{"formula": "reaction Al(Me-amd)Cl* → AlCl* + Me-amd* on Al/Cu-terminated η2-CuAl(001) (axes b < c < a)", "case": "Me-amd: N,N'-dimethylacetamidinate", "xc": "harmonic transition-state theory on RPBE//rev-vdW-DF2", "remark": "the saddle has no imaginary mode on a rigid slab", "log10(k1/s⁻¹), forward step, T = 200 °C": 5.9, "log10(k1/s⁻¹), forward step, T = 300 °C": 7.3, "log10(k1/s⁻¹), forward step, T = 400 °C": 8.3, "common logarithm of the rate constant of the back reaction in s⁻¹ per site, at 300 °C and unit coverages": 8.1}
{"formula": "interstitial H near the Si(001)/Si2N2O interface", "case": "8.4 Å inside the Si at interface 1, bonds to 2 Si in the +1 charge state and to 1 Si in the -1 charge state, Fermi level at Si VBM, against molecular H2", "xc": "HISS", "remark": "one site in one model; not checked against measurements", "defect formation energy in charge state +1 [eV]": 0.62, "defect formation energy in charge state 0 [eV]": 1.86, "defect formation energy in charge state -1 [eV]": 2.85}
{"formula": "AlF2I* on Al-terminated Ni2Al3(10-11)", "xc": "detailed balance with unit sticking on r²SCAN+rVV10//rev-vdW-DF2", "remark": "the same calculation in rev-vdW-DF2 missed its lab check on binding energies", "log10 k_des(200 °C) in s⁻¹": -12.9, "log10 k_des(300 °C) in s⁻¹": -7.7, "log10 k_des(400 °C) in s⁻¹": -4.1}
{"formula": "rutile germanium dioxide", "sg": "P4_2/mnm, tetragonal", "case": "Zn incorporated on the Ge sublattice, charge 0, spin 1, about Cs symmetry, nucleus: Ge with 6 O at 1.82 to 1.95 Å, 1.95 Å from the atom with the most spin", "xc": "HSE06", "⁷³Ge quadrupolar coupling constant [MHz]": 22.0, "quadrupolar asymmetry parameter ηQ": 0.13, "net spin within the atom's Voronoi cell [electrons]": -0.009, "spin-up minus spin-down s occupation in the atom's PAW sphere [electrons]": -0.004, "p contribution to the site's PAW-sphere spin magnetisation [electrons]": -0.008, "d-projected spin magnetization within the atom's PAW sphere [electrons]": -0.001}
{"formula": "HfSiO4", "sg": "I41/amd", "case": "Cu on Hf's site, charge +1, spin 2, about C1 symmetry, nucleus: Cu with 5 O at 1.93 to 2.06 Å, part of the defect and with the most spin", "xc": "PBEsol on HSE06 geometries", "remark": "not checked against measurements; a lower, rearranged state exists", "CQ(⁶³Cu) [MHz]": 9.58}
{"formula": "the reaction CH3CH2I* → CH3CHI* + H* on Ru(0001) precovered with 1.3 PhEt per nm²", "case": "1.59 nm² cell, PhEt: ethylbenzene", "xc": "rev-vdW-DF2", "remark": "this method missed its lab check on clean surfaces' barriers; further bonds break past the saddle; the top lies below the separated reactants or products", "activation energy (Ea) relative to the adsorbed reactant state [eV]": 0.94}
{"formula": "the reaction CCH2CHCC* → CCHCHCC* + H* on Ir(100)", "xc": "harmonic transition-state theory on RPBE//rev-vdW-DF2", "log10(k1/s⁻¹), forward step, T = 200 °C": 4.4, "log10(k1/s⁻¹), forward step, T = 300 °C": 5.9, "log10(k1/s⁻¹), forward step, T = 400 °C": 7.0, "common logarithm of the rate constant of the back reaction in s⁻¹ per site, at 300 °C and unit coverages": 4.4}
{"formula": "amorphous In-Ga-Zn-O (In:Ga:Zn = 1:1:4)", "case": "mean spectrum of 48 random O atoms, 1 eV-broadened spectrum of the pristine material, energy-calibrated to the exp. ZnO peak", "xc": "r²SCAN with a full core hole", "remark": "not checked against measurements; a learned potential made the glass", "cross-section at the top of the only O K-edge NEXAFS peak [Mb]": 0.96}